First-principles data

| formula | case | method | breaking Ti-C bond distance at the TS [Å] | TS imaginary mode frequency with a frozen slab (absolute value) [cm^-1] | net Bader charge on the adsorbate in the activated complex [e] | zero-point vibrational energy correction to the forward reaction barrier [eV] |
|---|---|---|---|---|---|---|
| reaction TiCpCl3* → TiCl3* + (Cp)* on Si-terminated C54-TiSi2(111) precovered with 8.8 Si per nm² | simulation cell of 1.36 nm² in the surface plane | rev-vdW-DF2 | 2.35 | 38 | -0.57 | -0.08 |